CrRhSnO₆ [P4₂nm, #102] by r2SCAN+U => shear elastic modulus 102 GPa, modulus of elasticity 265 GPa, Poisson ratio 0.30, crystallographic density D_x 6.36 g/cm3, incompressibility K 221 GPa, universal anisotropy index A^U 2.1
LiAgSe [Fddd, #70] by r²SCAN => m_e*[010] 0.20 m0, effective electron mass in the c direction 0.30 m0, effective electron mass in the a direction 0.55 m0
ZrSn3 [Cmcm], 119Sn Mössbauer spectrum by r²SCAN => site-averaged isomer shift δ_IS (CaSnO₃ or SnO₂ reference) 2.07 mm/s
CuAuZn2 [Pmmn] by r²SCAN => calculated band gap 0.00 eV
Cs₄HCl₂F [P2/m, #10] by r2SCAN+rVV10 => shortest Cs–F distance 3.05 Å, shortest Cs–H distance 3.13 Å, shortest Cs–Cl distance 3.38 Å
BiCuTeO₆ [P4₂nm, #102] by r2SCAN+U => DOS at E_F with SOC 0.16 per eV per atom
LaHoPdTe3 [P21/m] by r2SCAN+rVV10 => mean atomic volume 28.8 Å³/atom
Ba₂MgZn₄Sn₃ [P-4m2, #115], 119Sn nuclear gamma resonance (NGR) spectrum by r²SCAN => site-averaged isomer shift δ_IS (CaSnO₃ or SnO₂ reference) 1.88 mm/s
La₃YSe₆ [Pnnm, #58] by r2SCAN+rVV10 => average partial charge on lanthanum by Bader partitioning 1.85 e, average partial charge on yttrium by Bader partitioning 1.95 e, average partial charge on selenium by Bader partitioning -1.25 e
K2B4O7 [P-1] by r²SCAN => effective mass of holes at 22° to the bc-plane normal 6.6 m0, effective hole mass along a direction 18 degrees from the crystallographic b axis 15 m0
Ba₈PdPtAu₂ [P2/m, #10] by r²SCAN => main component V_zz of the EFG tensor at Pd -2.65 ×10²¹ V/m², η_Q(Pd) 0.58, size of the Pd NMR quadrupolar coupling C_Q 42.3 MHz, highest pure quadrupole resonance frequency of palladium 12.0 MHz
SrPt2Bi4 [P42/mnm] by r2SCAN+rVV10 => DOS at E_F with SOC 0.47 per eV per atom
PdZn₂In [P6₃/mmc, #194] by r²SCAN => n(Pd 4d) per atom summed over filled states 9.4, Pd 4d-band center vs. E_F (occupied states) -3.64 eV, n(Zn 3d) per atom summed over filled states 10, Zn 3d-band center vs. E_F (occupied states) -7.55 eV, n(In 5s) per atom summed over filled states 1.4, In 5s-band center vs. E_F (occupied states) -5.98 eV
tin monosulfide (SnS) [Cmcm, #63] by r2SCAN+rVV10 => in-plane electron effective mass 0.50 m0, m*_DOS (electrons) 0.75 m0, effective density of states in the conduction band at 300 K 1.6e+19 per cm³, energy separation between the two lowest conduction bands 2.15 eV, hole effective mass 1.4 m0, m_h* (∥ layers) 2.0 m0; vs experimental value: SnS (orthorhombic, Pnma): hole mass 0.95 m_e (density-of-states)
K3LaU2S6 [C2/m] by r2SCAN+rVV10 => hole eff. mass (a direction) 1.7 m0, hole effective mass along b 1.7 m0, effective mass of holes along c* 42 m0
MnTiSnO₆ [P4₂nm, #102] by r2SCAN+U shifted to the HSE06 gap => n_⊥c (λ = 589 nm) 2.44, index of refraction for c-polarized light (589 nm) 2.57